Simulation summary

gaseous PHCl⁺, singlet, cation of: chlorohydridophosphorus by ωB97X-D3(BJ) → r(P-H) 1.426 angstrom, r(P-Cl) 1.921 angstrom, Cl–P–H angle 97 °
gaseous PH2Et, name: ethylphosphine by ωB97X-D3(BJ) → central atom–ligand distance d(P–H) 1.418 angstrom, central atom–ligand distance d(P–C) 1.850 angstrom, smallest ∠(C–P–H) 97 °, ∠(C–P–H)_max 98 °, angle subtended at P by two H atoms 93 °
gaseous PH2I⁺, doublet, cation of: iodophosphine by ωB97X-D3(BJ) → central atom–ligand distance d(P–H) 1.405 angstrom, r(P-I) 2.291 angstrom, angle subtended at P by two H atoms 108 °, H–P–I angle 110 °
gaseous PH2(OMe), name: methoxyphosphine by ωB97X-D3(BJ) → central atom–ligand distance d(P–H) 1.428 angstrom, r(P-O) 1.636 angstrom, angle subtended at P by two H atoms 92 °, H–P–O angle 100 °
gaseous PHEt⁻, singlet, anion of: ethylhydridophosphorus by ωB97X-D3(BJ) → central atom–ligand distance d(P–H) 1.433 angstrom, central atom–ligand distance d(P–C) 1.884 angstrom, C–P–H angle 95 °
gaseous PH2(SMe)⁻, doublet, anion of: (methanethiolato)phosphine by ωB97X-D3(BJ) (remark: the ion is at best metastable) → central atom–ligand distance d(P–H) 1.418 angstrom, r(P-S) 2.765 angstrom, angle subtended at P by two H atoms 93 °, smallest ∠(H–P–S) 85 °, ∠(H–P–S)_max 89 °
gaseous PH3 by PBE0-D3(BJ) → P-H bond distance 1.42 angstrom
gaseous PH2(SH), name: (sulfanyl)phosphine by ωB97X-D3(BJ) → central atom–ligand distance d(P–H) 1.414 angstrom, r(P-S) 2.110 angstrom, angle subtended at P by two H atoms 94 °, H–P–S angle 98 °